DFT results

## AuSbP2F12 (P21/c)
r2SCAN+rVV10 results
Au-site Vzz: -74.2 ×10²¹ V/m²
Au quadrupolar asymmetry parameter ηQ: 0.08
magnitude of the Au quadrupole coupling constant: 982 MHz
maximum gold nuclear quadrupole resonance (NQR) frequency: 491 MHz

## hexagonal YPt3Zn2 (P6/mmm, No. 191)
DFT-r2SCAN results
Pt-site Vzz: -23.2 ×10²¹ V/m²
Pt quadrupolar asymmetry parameter ηQ: 0.55